First-principles data

the third transition state in the aqueous cleavage of the Si-Ge bond of SiH(SiH3)2-GeH3 (a cluster model of SiGe) by OH⁻, 3 further explicit waters, etchant at 1 mol/L, associative path; at this point: H transfer by ωB97M-V/SMD//B3LYP-D4 -> intrinsic atomic orbital partial charge on the central silicon atom 0.68 e, IAO charge q(Ge) of the leaving atom -0.10 e
product complex of the gas-phase protolysis CoCp(CO)2 + CH3OH → Co(CH3O)(CO)2 + CpH, S = 0 by ωB97M-V//ωB97X-D3(BJ) (remark: not checked against measurements) -> enthalpy minus the summed enthalpies of the isolated reactants, all at 298 K 107.1 kJ/mol
β-Ga2O3, zirconium at the gallium position (Zr_{Ga}), at the 4i position with 6 O nearest neighbours at 2.00 Å on average by r²SCAN -> Bader charge of the Zr atom in charge state +1 2.70 e
amorphous Si3N4 surface with 4.3 NH2 nm⁻² and 4.3 NH nm⁻², reaction [C2H3O2]* + Ru(C6H6)(chd) → [C2H3O2]Ru(C6H6)* + chd (Ru(C6H6)(chd) = (benzene)(1,3-cyclohexadiene)ruthenium) at a full inhibitor layer of acetic acid (bound by AcOH + NH2* → C2H3O2* + NH3; 4.3 per nm²), less one molecule per cell,, supercell area 1.16 nm², p_gas = 10 Pa by transition-state theory on HSE06-D3(BJ)//r²SCAN+rVV10 (remark: not checked against measurements; from a constrained structure, not a true saddle; its edge-sharing tetrahedra may be unusually reactive; one patch of a glass that a learned potential made; the slab has a lower form; the true top may be higher; with estimated vibrations) -> log10 of the net rate per site in s⁻¹ at 150 °C, ignoring competing reactions -27.9, log10 of the net rate per site in s⁻¹ at 250 °C, ignoring competing reactions -22.7, log10 of the net rate per site in s⁻¹ at 350 °C, ignoring competing reactions -19.1
clean p(2×2) Si(100) with tilted (buckled) surface dimers and adsorbed PCl3, associative (non-dissociative) adsorption at 0.85 nm⁻² by rev-vdW-DF2//r²SCAN+rVV10 (remark: the same calculation in r2SCAN+rVV10 missed its lab check; at best metastable, as a reacted form is lower in r2SCAN+rVV10) -> adsorption energy E_ads (negative = exothermic) -0.92 eV
one hafnium atom incorporated on the titanium sublattice of Al3Ti at 4.0 Å below the aluminum-terminated (110) face by BEEF-vdW on rescaled rev-vdW-DF2 geometries (remark: the same calculation in rev-vdW-DF2 missed its lab check on pure metals; run without spin, though it may be magnetic) -> E_f(Hf_Ti) with respect to solid Hf and Ti 0.15 eV
m-HfO2, oxygen monovacancy (V_{O}), 4-coordinate O site, mean O–Hf bond length 2.20 Å, spin-only moments 1 μB (charge -1) and 2 μB (charge -2) by r²SCAN (remark: the spin is unsure; one charge would lose its carrier to a band; from an extrapolated curve; such barriers missed their lab check, and real ones can be far lower) -> classical barrier to electron trapping by the defect in charge state -1, from configuration-coordinate curves 0.24 eV, Marcus activation energy for electron capture by the defect in charge state -1 0.24 eV
reaction Ru(C2H5)Cp(CO)2* + O* → Ru(C2H5)(CO)2* + cyclo[CH(O)CHCHCHCH]* on Ru(10-15) by RPBE//rev-vdW-DF2 (remark: this method puts whole depositions too far uphill) -> energy of reaction with all species adsorbed separately -0.56 eV
monoclinic ZrO2, interstitial nitrogen atom (N_{i}), lowest-energy configuration for each charge state by r²SCAN (remark: not checked against measurements) -> (-1/+1) CTL above the VBM 1.76 eV, rate of change with pressure of E_T − E_V for the (+1/-1) level 15 meV/GPa, d[E_C − ε(+1/-1)]/dP -14 meV/GPa
low-density amorphous InGaZnO4 (5.53 g/cm³), O atom (bonded to 2 Ga and 1 Zn; 2.56 Å from the defect) at an O vacancy holding two H (charge 0; as two H on metals; the missing O was bonded to 3 In and 1 Ga; nearest metals Ga at 1.9 Å, In at 2.3 Å, In at 2.4 Å, In at 2.8 Å and In at 3.6 Å) by LAK on r²SCAN geometries (remark: such values missed their lab check; a learned potential made the glass; includes a lasting rearrangement of the glass) -> ¹⁷O quadrupole coupling constant (C_Q) 5.01 MHz
F atom adsorbed on the Si-terminated Mo5Si3(110) surface by r²SCAN+rVV10//rev-vdW-DF2 (remark: the same calculation in rev-vdW-DF2 missed its lab check) -> E_ads (negative if bound) -4.92 eV, energy of formation from HF(g) and H2(g) -1.25 eV
initially bare rutile TiO2(110), after adsorbing 5.2 HF per nm², removal of one surface atom as TiF4(g), 1.15 nm² cell by HSE06//r²SCAN+rVV10 (remark: not checked against measurements; a rebuilt layer, which a real surface needn't reach; an upper bound; sensitive to the slab's thickness) -> energy required for removal at the least strongly held site found, any ligands being taken from the surface 4.44 eV